[HISS] ZrSnO4 (zirconium tin oxide) (space group Cmmm, orthorhombic), pressurized to 2 GPa: mean atomic volume = 12.1 Å³ per atom
[GAM] ZrNi2Si2 (zirconium nickel silicide) (space group I4/mmm, tetragonal), -2.25% biaxial strain in (110), no Poisson relaxation: DOS within ~0.2 eV of EF = 0.574 states/eV per atom, elastic strain energy = 24.42 meV per atom, average in-plane stress (tensile positive) = -13.38 GPa
[GGA-PBEsol] Sc4SbS4 (space group I4/m, tetragonal): compression modulus = 76 GPa
[evGW0@PBEsol] K6OTe2 (space group Fm-3m, cubic): calculated band-gap energy = 2.56 eV